DFT results

## bare (0001) face of ruthenium, reaction RuO4 → RuO3* + O* at a full inhibitor layer of pyridine (bound by pyridine → pyridine*; 2.5 per nm²), surface cell area 1.57 nm²
r2SCAN+rVV10 results
remark: not checked against measurements; other bonds change too
ΔE_rxn (separated reactants → adsorbed products): -3.53 eV